Calculated properties

orthorhombic Mg₂Au₈Ge in Immm, No. 71 was studied in r2SCAN, where its absorptive part of the interband relative permittivity at 0.5 eV equals 101, its absorptive part of the interband relative permittivity at 0.75 eV equals 59, its absorptive part of the interband relative permittivity at 1 eV equals 36, its absorptive part of the interband relative permittivity at 1.25 eV equals 25, its absorptive part of the interband relative permittivity at 1.5 eV equals 26 and its absorptive part of the interband relative permittivity at 2 eV equals 16. orthorhombic In₄GaBi₂ in Cmmm, No. 65 was studied in r2SCAN+rVV10, where its absorptive part of the interband relative permittivity at 0.5 eV equals 141, its absorptive part of the interband relative permittivity at 0.75 eV equals 64, its absorptive part of the interband relative permittivity at 1 eV equals 52, its absorptive part of the interband relative permittivity at 1.25 eV equals 46, its absorptive part of the interband relative permittivity at 1.5 eV equals 34 and its absorptive part of the interband relative permittivity at 2 eV equals 20. Within r2SCAN, tetragonal RbIrCdIn₂ in P4/mmm, No. 123 is found to have an absorptive part of the interband relative permittivity at 0.5 eV of 0.35, an absorptive part of the interband relative permittivity at 0.75 eV of 0.13, an absorptive part of the interband relative permittivity at 1 eV of 0.19, an absorptive part of the interband relative permittivity at 1.25 eV of 0.78, an absorptive part of the interband relative permittivity at 1.5 eV of 3.7 and an absorptive part of the interband relative permittivity at 2 eV of 12. Within r2SCAN, tetragonal Yb₂IrIn₈ in P4/mmm, No. 123 is found to have an absorptive part of the interband relative permittivity at 0.5 eV of 68, an absorptive part of the interband relative permittivity at 0.75 eV of 64, an absorptive part of the interband relative permittivity at 1 eV of 53, an absorptive part of the interband relative permittivity at 1.25 eV of 49, an absorptive part of the interband relative permittivity at 1.5 eV of 39 and an absorptive part of the interband relative permittivity at 2 eV of 26.